| Crystal | Symmetry | System | Method | Remark | Result |
|---|---|---|---|---|---|
| zincblende lead sulphide | - | - | PBEsol | doubtful: the cell is unstable against strain in DFT | elastic constant C11 40.72 GPa; elastic constant C12 38.42 GPa; elastic constant C44 -7.50 GPa |
| BiHf2LiO6 | R3, #146 | - | MACE-MPA-0 (machine-learned potential) | - | elastic constant C11 154.0 GPa; elastic constant C12 75.77 GPa; elastic constant C13 44.32 GPa; elastic constant C33 151.3 GPa; elastic constant C44 10.64 GPa |
| CaH4Mg | P4/mmm, #123 | - | PET-MAD-S 1.6 (machine-learned potential) | - | elastic constant C11 94.06 GPa; elastic constant C12 28.12 GPa; elastic constant C13 11.27 GPa; elastic constant C33 129.0 GPa; elastic constant C44 -68.82 GPa |
| NaNbS3 | R3c, #161 | - | MACE-MPA-0+D3(BJ) (machine-learned potential) | doubtful: the cell is unstable against strain in DFT | elastic constant C11 79.51 GPa; elastic constant C12 59.14 GPa; elastic constant C13 41.81 GPa; elastic constant C33 66.63 GPa; elastic constant C44 -3.32 GPa |
| β-tin(IV) nitride | P63/m, #176 | - | PBE+D3(BJ) | doubtful | elastic constant C11 99.70 GPa; elastic constant C12 144.6 GPa; elastic constant C13 65.64 GPa; elastic constant C33 233.9 GPa; elastic constant C44 35.33 GPa |
| C6HfSi5 | P3m1, #156 | - | PET-MAD-S 1.6 (machine-learned potential) | - | elastic constant C11 421.1 GPa; elastic constant C12 107.2 GPa; elastic constant C13 72.53 GPa; elastic constant C33 476.7 GPa; elastic constant C44 -57.50 GPa |
| CdN2Si | P3m1, #156 | with the lattice vectors of ZnSiN2 | PBE | - | elastic constant C11 291.3 GPa; elastic constant C12 215.1 GPa; elastic constant C13 239.6 GPa; elastic constant C33 586.7 GPa; elastic constant C44 -162.9 GPa |
| Ge2Ru3 | P-6m2, #187 | - | PET-OMat-S (machine-learned potential) | - | elastic constant C11 227.7 GPa; elastic constant C12 218.3 GPa; elastic constant C13 128.0 GPa; elastic constant C33 320.2 GPa; elastic constant C44 -6.74 GPa |
| GeMg4O8Sn | P3m1, #156 | - | rigid-ion Morse (force field) | - | elastic constant C11 114.3 GPa; elastic constant C12 94.87 GPa; elastic constant C13 59.98 GPa; elastic constant C33 271.1 GPa; elastic constant C44 20.24 GPa |
| Ni | Im-3m | - | r²SCAN | doubtful: the cell is unstable against strain in DFT | elastic constant C11 155.3 GPa; elastic constant C12 242.1 GPa; elastic constant C44 170.8 GPa |
| Hf3Sn | Fm-3m, #225 | - | PW91 | doubtful: the cell is unstable against strain in DFT | elastic constant C11 88.91 GPa; elastic constant C12 116.4 GPa; elastic constant C44 45.58 GPa |
| B2 NbRu | - | - | SevenNet-l3i5 (machine-learned potential) | doubtful: the cell is unstable against strain in DFT | elastic constant C11 230.0 GPa; elastic constant C12 243.6 GPa; elastic constant C44 65.50 GPa |
| AlN4Nb3 | P-6m2, #187 | - | PET-OMat-S (machine-learned potential) | - | elastic constant C11 538.5 GPa; elastic constant C12 168.2 GPa; elastic constant C13 119.0 GPa; elastic constant C33 755.2 GPa; elastic constant C44 -660.2 GPa |
| CaO6SrZr2 | P4/mmm, #123 | - | MACE-MPA-0 (machine-learned potential) | - | elastic constant C11 319.0 GPa; elastic constant C12 80.89 GPa; elastic constant C13 77.76 GPa; elastic constant C33 322.0 GPa; elastic constant C44 -5.68 GPa |
| ordered MoGe0.5Sn0.5 | P3m1, #156 | - | SevenNet-l3i5 (machine-learned potential) | - | elastic constant C11 102.6 GPa; elastic constant C12 130.0 GPa; elastic constant C13 78.73 GPa; elastic constant C33 149.0 GPa; elastic constant C44 30.73 GPa |
| Ge3N8Zr3 | R3, #146 | - | PET-OMat-S (machine-learned potential) | - | elastic constant C11 159.1 GPa; elastic constant C12 94.91 GPa; elastic constant C13 139.2 GPa; elastic constant C33 245.1 GPa; elastic constant C44 42.20 GPa |